DFT results

[transition-state theory on r2SCAN+rVV10] H-terminated Si₀.₅Ge₀.₅(100)-(2×1) with one H per dimer atom, etch step (*Ge)2(*GeH)Si(OH) + H2O(g) + H2O(g) → (*Ge)2Si(OH)2 + *GeH2 + H2O(g) (H2O breaking the Si-Ge dimer bond, with a second H2O as the proton's relay), Si site with initial bond lengths Si-O 1.66 Å and Si-Ge 2.39, 2.39, 2.46 Å, breaking the 2.46 Å bond, 1.22 nm² cell (remark: this method missed its lab check on barriers; one random arrangement of the alloy): log10 of the rate constant in s⁻¹ for passage from the adsorbed state through the TS at 25 °C = -3.8, log10 of the rate constant in s⁻¹ for passage from the adsorbed state through the TS at 250 °C = 2.5, log10 of the rate constant in s⁻¹ for passage from the adsorbed state through the TS at 600 °C = 5.9
[transition-state theory on HSE06-D3(BJ)//r2SCAN+rVV10 with a ωB97M-V cluster correction] otherwise H-passivated Si(110) surface, reaction BH2* + H* → BH* + H2(g) (elimination from an adsorbed fragment; the group's H leaves with the other site's H, and its B atom bonds to that site) at two bonded surface atoms (Si-BH2 and Si-H), A_cell = 1.25 nm² (remark: not checked against measurements; an unconfirmed saddle): log10 of the first-order rate constant for barrier crossing in 1/s at 400 °C = -1.8, log10 of the first-order rate constant for barrier crossing in 1/s at 600 °C = 1.9, log10 of the first-order rate constant for barrier crossing in 1/s at 800 °C = 4.3, log10 of the first-order rate constant for barrier crossing in 1/s at 1000 °C = 6.0
[transition-state theory on ωB97M-V//r2SCAN+rVV10] amorphous SiO₂ surface with an OH density of 4.1 nm⁻², reaction O-H* + SiMe3(NC4H8) → O-SiMe2(NC4H8)* + CH4 (first ligand exchange), in-plane supercell area 1.45 nm² (remark: r2SCAN+rVV10 missed its lab check on barriers; a barrierless path may exist; one patch of a glass that a learned potential made; the reference surface relaxed to a lower form): common logarithm of the rate constant in s⁻¹ for the adsorbed reactant to cross the barrier at 100 °C = -8.8, common logarithm of the rate constant in s⁻¹ for the adsorbed reactant to cross the barrier at 200 °C = -4.3, common logarithm of the rate constant in s⁻¹ for the adsorbed reactant to cross the barrier at 300 °C = -1.4, common logarithm of the rate constant in s⁻¹ for the adsorbed reactant to cross the barrier at 400 °C = 0.6
[transition-state theory on rev-vdW-DF2//r2SCAN+rVV10] Mo(110) with 0.9×10¹⁴ cm⁻² O adsorbed on the terrace, etch step *MoO2 + *O → MoO3(g) (the Mo is an adatom, and takes O from the terrace), 1.12 nm² slab cell (remark: not checked against measurements; its electronic state is in doubt; the products lie above the transition state): base-10 logarithm of the rate constant over the barrier, in s⁻¹, at 25 °C = -3.7, base-10 logarithm of the rate constant over the barrier, in s⁻¹, at 250 °C = 3.6, base-10 logarithm of the rate constant over the barrier, in s⁻¹, at 600 °C = 7.5
[transition-state theory on HSE06-D3(BJ)//r2SCAN+rVV10 with a ωB97M-V cluster correction] H-precovered Si₀.₇₅Ge₀.₂₅(001)-(2×1), reaction site excepted, reaction Si2H6(g) → SiH3* + SiH3* (dissociative adsorption) at the two atoms of one dimer (bare Si and bare Si), in-plane supercell area 2.41 nm² (remark: r2SCAN+rVV10 missed its lab check on barriers; one random arrangement of the alloy): common logarithm of the rate constant in s⁻¹ for the adsorbed reactant to cross the barrier at 800 °C = 10.2, common logarithm of the rate constant in s⁻¹ for the adsorbed reactant to cross the barrier at 1000 °C = 10.5
[transition-state theory on HSE06-D3(BJ)//r2SCAN+rVV10 with a ωB97M-V cluster correction] H-passivated Ge(100)-(2×1), each dimer atom bonded to one H, reaction Ge-H* + Sn(NMe2)4 → Ge-Sn(NMe2)3* + HNMe2 (ligand exchange on a hydrogen-ended surface), in-plane supercell area 1.28 nm² (remark: not checked against measurements): common logarithm of the rate constant in s⁻¹ for the adsorbed reactant to cross the barrier at 100 °C = 7.4, common logarithm of the rate constant in s⁻¹ for the adsorbed reactant to cross the barrier at 200 °C = 8.5, common logarithm of the rate constant in s⁻¹ for the adsorbed reactant to cross the barrier at 300 °C = 9.2, common logarithm of the rate constant in s⁻¹ for the adsorbed reactant to cross the barrier at 400 °C = 9.7